First-principles data

Task: estimate the HSE06 result for lanthanum on hafnium's site in a stack of monoclinic HfO₂(010) sandwiched between Pt(111) electrodes (monoclinic HfO₂ region, 10.5 Å away from the last atomic plane of the electrode at interface 2, bonded to 7×O, 9.4×10¹³ cm⁻²) (remark: one site in one model; run without spin; a hybrid's energy for a metal is a doubtful reference; not checked against measurements).
Answer: formation energy at the electrode's Fermi level (against double hcp La and hcp Hf) 2.19 eV

Task: estimate the HSE06 result for Al at N's lattice site in an m-ZrO₂(010) stack between TiN(001) electrodes (2.4 Å from the outer electrode plane, interface 1, nearest neighbours 5 Ti, 9.2×10¹³ per cm²) (remark: one site in one model; the defect moves or rebonds away from this site; includes another atom's leaving its site; includes a wider rearrangement of the stack; a hybrid's energy for a metal is a doubtful reference; not checked against measurements).
Answer: formation energy at the electrode's Fermi level (against fcc Al and N2 molecules) 2.81 eV

Q: What does r²SCAN give for V_O in the a-Al₂O₃/W(110) stack (two W(110) electrodes, O excess of 6.2 nm⁻²) (at interface 2, 1.4 Å away from the last atomic plane of the electrode, bonded to 1×Al and 3×W, 8.8×10¹³ cm⁻²) (remark: one site in one model; not checked against measurements)?
A: The formation energy at the electrode's Fermi level (against O2 molecules) is 4.24 eV, the scavenging energy to move this site's O into the electrode (negative if favourable) (between the electrode's inner atoms) is 4.62 eV and the energy to move this site's O to the nearer interface (negative if favourable) is 0.14 eV.

Q: What does r²SCAN give for interstitial O in a stack of amorphous HfO2 between TiN(001) electrodes (1.7 Å from the electrode's outer plane at interface 1, 8.6×10¹³ per cm²) (remark: one site in one model; the defect moves or rebonds away from this site; includes a wider rearrangement of the stack; not checked against measurements)?
A: The formation energy at the electrode's Fermi level (against O2 molecules) is -4.18 eV.

Q: What does r²SCAN give for interstitial B in a stack of orthorhombic Hf0.5Zr0.5O2 between TiN(111) electrodes with 5.6 more O per nm² (interface 1, 1.6 Å from the electrode's surface plane, 6.3×10¹³ /cm²) (remark: one site in one model; the defect moves or rebonds away from this site; not checked against measurements)?
A: The formation energy at the electrode's Fermi level (against α-rhombohedral B) is 1.11 eV.

Task: estimate the HSE06 result for H on O's site in a stack of amorphous HfO2 and amorphous SiO2 between TiN(001) electrodes with 1.7 more O per nm² (2.1 Å from the electrode's outer plane at interface 1 (with the amorphous HfO2), at a site bonded to 2 Hf + 1 Ti, 8.6×10¹³ per cm²) (remark: one site in one model; not checked against measurements).
Answer: formation energy at the electrode's Fermi level (against H2 molecules and O2 molecules) 5.03 eV

Task: estimate the HSE06 result for the Al site occupied by La in a stack of amorphous Al₂O₃ between two Mo(110) contacts with an extra 6.2 O per nm² (in the a-Al₂O₃ dielectric, 9.1 Å from the terminating plane of the electrode at interface 2, first shell of 4 O, density per area 8.9×10¹³ cm⁻²) (remark: one site in one model; the defect moves or rebonds away from this site; includes a wider rearrangement of the stack; a hybrid's energy for a metal is a doubtful reference; not checked against measurements).
Answer: formation energy at the electrode's Fermi level (against double hcp La and fcc Al) 1.27 eV

Q: What does r²SCAN give for C on O's site in a stack of amorphous Al2O3 between TiN(001) electrodes (2.1 Å from the electrode's outer plane at interface 1, at a site bonded to 3 Al + 1 Ti, 8.6×10¹³ per cm²) (remark: one site in one model; includes a wider rearrangement of the stack; not checked against measurements)?
A: The formation energy at the electrode's Fermi level (against graphite and O2 molecules) is 6.35 eV.

Q: What does LAK give for O substituting for N in a TaN(001)/monoclinic HfO₂(001)/TaN(001) stack (in the electrode, 4.3 Å from interface 1, coordinated by 6 Ta, 7.5×10¹³ cm⁻²) (remark: one site in one model; includes a wider rearrangement of the stack; not checked against measurements)?
A: The formation energy at the electrode's Fermi level (against O2 molecules and N2 molecules) is -1.18 eV.

Q: What does GGA-PBEsol give for La on Si's site in a stack of amorphous SiO₂ between TiN(001) electrodes with 1.7 more O per nm² (at interface 1, 2.9 Å away from the last atomic plane of the electrode, bonded to 1×N and 3×O, 8.6×10¹³ cm⁻²) (remark: one site in one model; the defect moves or rebonds away from this site; not checked against measurements)?
A: The formation energy at the electrode's Fermi level (against double hcp La and Si) is -1.61 eV.

Q: What does r²SCAN give for La substituting for Ti in a Ti₃AlC(001)/monoclinic HfO₂(001)/Ti₃AlC(001) stack (electrode surface layer at interface 1, site coordination 4 Al + 1 C + 1 O, 7.5×10¹³/cm²) (remark: one site in one model; far spins add noise; not checked against measurements)?
A: The formation energy at the electrode's Fermi level (against double hcp La and hcp Ti) is 0.75 eV.

Q: What does LAK give for an O vacancy in a stack of monoclinic HfO₂(010) sandwiched between W(110) electrodes (monoclinic HfO₂ region, 8.8 Å away from the last atomic plane of the electrode at interface 2, bonded to 3×Hf, 9.4×10¹³ cm⁻²) (remark: one site in one model; not checked against measurements)?
A: The formation energy at the electrode's Fermi level (against O2 molecules) is 6.73 eV, the scavenging energy to move this site's O into the electrode (negative if favourable) (between the electrode's inner atoms) is 7.52 eV and the energy to move this site's O to the nearer interface (negative if favourable) is 2.44 eV.

Task: estimate the LAK result for C_O in the W(110)/a-SiO₂/W(110) stack with 1.8 excess O per nm² (at interface 1, 1.2 Å away from the last atomic plane of the electrode, bonded to 1×Si and 2×W, 8.8×10¹³ cm⁻²) (remark: one site in one model; not checked against measurements).
Answer: formation energy at the electrode's Fermi level (against graphite and O2 molecules) 3.79 eV

Q: What does LAK give for O_i in a TaN(001)/a-SiO₂/TaN(001) stack with 4.0 extra O atoms/nm² (interface 2, 2.1 Å from the electrode's surface plane, 8.0×10¹³ /cm²) (remark: one site in one model; not checked against measurements)?
A: The formation energy at the electrode's Fermi level (against O2 molecules) is -3.84 eV.